First-principles data

Task: estimate the G₀W₀@r²SCAN result for trigonal LiSb₄Se₇ (space group P3̄m1).
Answer: reduction in band dispersion at EF by G₀W₀ corrections to r²SCAN -3 %, G0W0 occupied bandwidth (r2SCAN starting point) 6.04 eV and quasiparticle residue ZF at the Fermi surface in G₀W₀ starting from r2SCAN 0.691

Q: What does r²SCAN+rVV10 give for orthorhombic InAsSe (space group Pnma)?
A: The bulk elastic modulus is 31 GPa.